{"formula": "gaseous Cu(acac)(NH3)", "case": "name: (acetylacetonato)(ammine)copper", "xc": "r2SCAN-D4//ωB97X-D3(BJ)", "remark": "not checked against measurements; the ion is at best metastable; a dipole-bound anion wouldn't show in this basis", "adiabatic electron affinity (the anion is in loosely held pieces) [eV]": -0.50}
{"formula": "gaseous SiH2Si", "xc": "ωB97M-V//ωB97X-D3(BJ)", "remark": "not checked against measurements", "adiabatic electron affinity [eV]": 1.66}
{"formula": "gaseous CH2ClCH2Cl", "case": "name: 1,2-dichloroethane", "xc": "ωB97M-V//ωB97X-D3(BJ)", "remark": "not checked against measurements", "adiabatic electron affinity (the anion is in loosely held pieces) [eV]": 0.52}
{"formula": "gaseous TeOCl", "case": "name: chlorooxotellurium", "xc": "B2GP-PLYP-D3(BJ)//ωB97X-D3(BJ)", "remark": "a ground state's spin is unsure", "adiabatic electron affinity [eV]": 2.23}
{"formula": "gaseous CH3OCH2C(CH3)2", "xc": "ωB97M-V//ωB97X-D3(BJ)", "remark": "not checked against measurements", "adiabatic electron affinity (the anion is in loosely held pieces) [eV]": 1.10}
{"formula": "gaseous SO(OH)2", "case": "name: sulfurous acid", "xc": "ωB97M-V//ωB97X-D3(BJ)", "remark": "not checked against measurements", "adiabatic electron affinity (the anion is in loosely held pieces) [eV]": 1.86, "anion vertical detachment energy (the anion is in loosely held pieces) [eV]": 2.21}
{"formula": "gaseous SiH2(CF3)", "case": "name: dihydrido(trifluoromethyl)silicon", "xc": "r2SCAN-D4//ωB97X-D3(BJ)", "remark": "this method's mean absolute error is over its lab check's limit", "adiabatic electron affinity [eV]": 2.07}
{"formula": "gaseous Se(NHMe)2", "case": "name: bis(methylamido)selenium", "xc": "r2SCAN-D4//ωB97X-D3(BJ)", "remark": "not checked against measurements; the ion is at best metastable", "adiabatic electron affinity (the anion is in loosely held pieces) [eV]": -0.10, "anion vertical detachment energy (the anion is in loosely held pieces) [eV]": 1.98}
{"formula": "gaseous Ga(NHMe)3", "case": "name: tris(methylamido)gallium", "xc": "ωB97M-V//ωB97X-D3(BJ)", "remark": "not checked against measurements; the ion is at best metastable", "adiabatic electron affinity [eV]": -0.23, "anion vertical detachment energy [eV]": 0.65}
{"formula": "gaseous Si(OMe)3(O2CH)", "case": "name: (formato)trimethoxysilane", "xc": "B2GP-PLYP-D3(BJ)//ωB97X-D3(BJ)", "remark": "not checked against measurements; the ion is at best metastable", "adiabatic electron affinity [eV]": -0.49, "anion vertical detachment energy [eV]": 1.97}
{"formula": "gaseous HfCp(NH2)3", "case": "name: triamido(cyclopentadienyl)hafnium", "xc": "PBE0-D3(BJ)//ωB97X-D3(BJ)", "remark": "not checked against measurements; the ion is at best metastable", "adiabatic electron affinity [eV]": -0.79, "anion vertical detachment energy [eV]": 0.37}
{"formula": "gaseous Et2S2", "case": "name: diethyl disulfide", "xc": "PBE0-D3(BJ)//ωB97X-D3(BJ)", "remark": "this method's mean absolute error is over its lab check's limit", "adiabatic electron affinity [eV]": 0.20}
{"formula": "gaseous CuI2", "case": "name: copper diiodide", "xc": "CCSD(T)//ωB97X-D3(BJ)", "remark": "not checked against measurements", "adiabatic electron affinity [eV]": 4.29}
{"formula": "gaseous Zr(vinyl)(OMe)3", "case": "name: trimethoxo(vinyl)zirconium", "xc": "ωB97M-V//ωB97X-D3(BJ)", "remark": "not checked against measurements; the ion is at best metastable", "adiabatic electron affinity [eV]": -0.31, "anion vertical detachment energy [eV]": 0.69}
{"formula": "gaseous CF2CFO", "xc": "ωB97M-V//ωB97X-D3(BJ)", "remark": "not checked against measurements", "adiabatic electron affinity [eV]": 2.03}
{"formula": "gaseous CH2CHCH", "xc": "ωB97M-V//ωB97X-D3(BJ)", "remark": "not checked against measurements", "adiabatic electron affinity [eV]": 0.86}